DFT results

KV2O4 (space group C2/m) was studied in GGA-PBE, where its maximum on-site magnetic moment equals 1.12 Bohr magnetons, its μ_0M equals 0.37 T, its magnitude of the spin polarisation of the Fermi-level density of states equals 100 % and its FM stabilisation energy against the most favourable competing order equals 0.0 meV per magnetic atom.

Within GGA-PBE, Mn2IrPd (space group P4/mmm) is found to have a maximum on-site magnetic moment of 3.33 Bohr magnetons, a μ_0M of 0.00 T, a magnitude of the spin polarisation of the Fermi-level density of states of 0.0 % and a FM stabilisation energy against the most favourable competing order of -326 meV per magnetic atom.

LaBiMn2O6 (space group Pmn2_1) was studied in GGA-PBE, where its maximum on-site magnetic moment equals 3.29 Bohr magnetons, its μ_0M equals 0.76 T, its magnitude of the spin polarisation of the Fermi-level density of states equals 100 % and its FM stabilisation energy against the most favourable competing order equals 16 meV per magnetic atom.

Within r2SCAN+U, Cu6CrO8 (space group Fm-3m) is found to have a maximum on-site magnetic moment of 2.23 Bohr magnetons, a μ_0M of 0.13 T and a FM stabilisation energy against the most favourable competing order of 4 meV per magnetic atom.

CoRh3 (space group P6_3/mmc) was studied in r²SCAN, where its maximum on-site magnetic moment equals 2.28 Bohr magnetons, its μ_0M equals 0.85 T, its magnitude of the spin polarisation of the Fermi-level density of states equals 14 % and its FM stabilisation energy against the most favourable competing order equals 32 meV per magnetic atom.

Within r²SCAN, KCrIr3P4 (space group P2) is found to have a maximum on-site magnetic moment of 2.32 Bohr magnetons, a μ_0M of 0.00 T and a FM stabilisation energy against the most favourable competing order of -74 meV per magnetic atom.

Ni12H (space group P-3m1) was studied in r²SCAN, where its maximum on-site magnetic moment equals 0.85 Bohr magnetons, its μ_0M equals 0.77 T, its magnitude of the spin polarisation of the Fermi-level density of states equals 77 % and its FM stabilisation energy against the most favourable competing order equals 60 meV per magnetic atom.

LiNiO2 (space group I41/amd) was studied in r2SCAN+U+rVV10, where its maximum on-site magnetic moment equals 0.98 Bohr magnetons, its μ_0M equals 0.00 T and its FM stabilisation energy against the most favourable competing order equals -6.7 meV per magnetic atom.

Within r²SCAN, GdRh5In4 (space group P4/m) is found to have a maximum on-site magnetic moment of 7.03 Bohr magnetons, a μ_0M of 0.48 T, a magnitude of the spin polarisation of the Fermi-level density of states of 5 % and a FM stabilisation energy against the most favourable competing order of 1 meV per magnetic atom.

Li2Fe3RuO8 (space group P4_332) was studied in r2SCAN+U (remark: the magnetic order is undecided), where its maximum on-site magnetic moment equals 3.95 Bohr magnetons, its μ_0M equals 0.93 T and its FM stabilisation energy against the most favourable competing order equals -58 meV per magnetic atom.

Within HSE, NaFe2O2N (space group P2_1) is found to have a maximum on-site magnetic moment of 3.67 Bohr magnetons, a μ_0M of 0.00 T and a FM stabilisation energy against the most favourable competing order of -435 meV per magnetic atom.

Within r²SCAN, CaMn2Ni3 (space group P6/mmm) is found to have a maximum on-site magnetic moment of 3.61 Bohr magnetons, a μ_0M of 1.15 T, a magnitude of the spin polarisation of the Fermi-level density of states of 2 % and a FM stabilisation energy against the most favourable competing order of 31 meV per magnetic atom.

TiCrCo2 (space group Fm-3m) was studied in GGA-PBE, where its maximum on-site magnetic moment equals 2.10 Bohr magnetons, its μ_0M equals 0.95 T, its magnitude of the spin polarisation of the Fermi-level density of states equals 75 % and its FM stabilisation energy against the most favourable competing order equals 69 meV per magnetic atom.

NaMn4O8 (space group F-43m) was studied in r²SCAN, where its maximum on-site magnetic moment equals 2.37 Bohr magnetons, its μ_0M equals 0.92 T, its magnitude of the spin polarisation of the Fermi-level density of states equals 100 % and its FM stabilisation energy against the most favourable competing order equals 15 meV per magnetic atom.

Within r2SCAN+rVV10, NaCl-type americium monotelluride is found to have a maximum on-site magnetic moment of 6.62 Bohr magnetons, a μ_0M of 1.23 T, a magnitude of the spin polarisation of the Fermi-level density of states of 82 % and a FM stabilisation energy against the most favourable competing order of 45 meV per magnetic atom.

NaFe2F6 (space group P2) was studied in r2SCAN+U (remark: the magnetic order is undecided), where its maximum on-site magnetic moment equals 4.08 Bohr magnetons, its μ_0M equals 0.10 T and its FM stabilisation energy against the most favourable competing order equals -30 meV per magnetic atom.